MgAc2O4 (magnesium actinium oxide) (space group I4/mmm), phosphorus incorporated on the oxygen sublattice (next to 2 Mg), 1 in 20 by GGA-PBEsol => total spin moment per cell 1 μ_B, largest local spin magnetic moment μ_spin 0.357 μ_B
wolframite-type MgWO4, rhenium incorporated on the magnesium sublattice, 1 in 4 by r²SCAN+rVV10 => total spin moment per cell 1 μ_B, largest local spin magnetic moment μ_spin 1.021 μ_B
MgPt5P (magnesium platinum phosphide) (space group P4/mmm), chlorine incorporated on the phosphorus sublattice, 1 in 4 by r²SCAN+SOC (remark: doubtful: it includes the strain energy of another functional's geometry) => substitution energy 4.63 eV
Mg5In6Al (space group Immm), (001) surface, 13.6 Å film by r²SCAN => surface energy 0.62 J m-2
ordered Al0.75In0.25N (space group Pm-3m) by HSE06 => calculated density 5.488 g/cm3, mean nearest-neighbour (NN) spacing 2.120 Å, unit-cell parameter a 4.239 Å, average distance d_avg from In to the 6 nearest atoms 2.120 Å, average distance d_avg from Al to the 6 nearest atoms 2.120 Å
In4Al3P7 (indium aluminum phosphide) (space group R3m), neutral indium vacancy (site 4 of 4), 42-atom cell by r²SCAN+D4 => largest local spin magnetic moment μ_spin 0.462 μ_B
CaRhSb2 (calcium rhodium antimonide) (space group R3m), (11-20) slab, 8.5 Å film by r²SCAN => CBM depth below vacuum 3.83 eV
YbPd2 (space group Fd-3m) by r²SCAN-L => enthalpy of formation -0.86 eV/atom
Pt-Pd-Sn compound Pt6PdSn (space group P4/mmm) by HSE06 => density of states within about 0.4 eV of the Fermi energy 0.712 states/eV per atom
Sr3Zn3Si2Ge (space group R32) by optPBE-vdW => enthalpy of formation -0.49 eV/atom
ScHfCu (space group P4/nmm), (100) surface, 4.7 Å film by PET-MAD-S 1.6 (machine-learned potential) => surface energy 1.90 J m-2
Hf3Zr4TaN8 (space group R-3m), Ti substituting for Zr (site 1 of 2), 1 in 8 by HSE06 => density of states within about 0.4 eV of the Fermi energy 0.284 states/eV per atom
Sc-Ag-Sn compound ScAgSn (space group P6_3mc), cadmium incorporated on the tin sublattice, 1 in 12 by r²SCAN => density of states within about 0.4 eV of the Fermi energy 0.306 states/eV per atom
In8AlGaP6Sb4 (space group C2) by HSE06 => average volume per atom 28.0 A^3/atom
ilmenite-type NaMnCl3, (10-11) slab, 5.4 Å film by PBEsol+DMFT => largest local d moment surviving at long times in the paramagnet 4.872 μ_B, max. d-shell μ_inst 4.885 μ_B
Ag2V2TiS6 (silver vanadium titanium sulfide) (space group C2/m), (0 1 0) slab, 9.9 Å film by PET-MAD-S 1.6 (machine-learned potential) => surface energy 0.36 J m-2
α-PbO2, platinum incorporated on the lead sublattice, 1 in 8 by r²SCAN+rVV10 => computed energy gap between occupied and unoccupied states 0.032 eV
MoPt2-type WPt2, indium incorporated on the tungsten sublattice, 1 in 9 by HSE12s => density of states within about 0.4 eV of the Fermi energy 0.403 states/eV per atom
hP12-WB2 (space group P6_3/mmc), silver incorporated on the tungsten sublattice, 1 in 16 by r²SCAN+SOC (remark: doubtful: it includes the strain energy of another functional's geometry) => substitution energy 3.63 eV
Fe-Co-Al compound Fe4CoAl (space group P4/mmm), (1 1 0) slab, 7.9 Å film by GGA-PBEsol => magnetization M 1.80 μB per atom
TlAlPo2 (space group I4/mcm), (1 0 1) slab, 8.1 Å film by HSE12 => VBM depth below vacuum 5.06 eV
ordered Cd0.8Hg0.2S0.8Se0.2 (space group Cm), (0 1 0) slab, 4.2 Å film by GGA-PBEsol => CBM depth below vacuum 3.96 eV
MgZnSi2O6 (space group C2/c), (001) surface, 9.9 Å film by HISS => CBM depth below vacuum 3.13 eV
YNi4GaAl2 (space group R-3m), (10-10) surface, 5.8 Å film by HSE06 => density of states within about 0.2 eV of the Fermi energy 0.365 states/eV per atom
Ca-La-Ag compound CaLa2Ag6 (space group P6/mmm) by GGA-PBEsol => enthalpy of formation -0.25 eV/atom
Mo-Ru compound MoRu2 (space group P6_3/mmc), (0001) slab, 6.5 Å film by r²SCAN => surface energy 2.32 J m-2
La-Ru-Cu-Au compound La4RuCu2Au (space group Pmm2) by vdW-DF-cx => density of states within about 0.4 eV of the Fermi energy 0.821 states/eV per atom
Ca2CdO3 (space group Immm), (001) surface, 15.0 Å film by GGA-PBEsol => CBM depth below vacuum 1.96 eV
Cd3Zn2S2Te3 (space group Cm), neutral S-on-Te antisite (next to 4 Cd), 30-atom cell, from the pure elements by mBEEF (remark: doubtful: it includes the strain energy of another functional's geometry) => formation energy -0.87 eV
IrBiSb (iridium bismuth antimonide) (space group P-1), neutral bismuth-on-antimony antisite defect, 36-atom cell, from the pure elements by r²SCAN => formation energy 0.66 eV
ZnGa2SiAs4 (space group I-42m), germanium incorporated on the gallium sublattice, 1 in 10 by LDA => computed widest band gap in the vicinity of the Fermi level 0.431 eV, computed energy gap between occupied and unoccupied states 0.000 eV
MnVSb2O8 (space group Cmmm) by HSE06 => largest local spin magnetic moment μ_spin 3.699 μ_B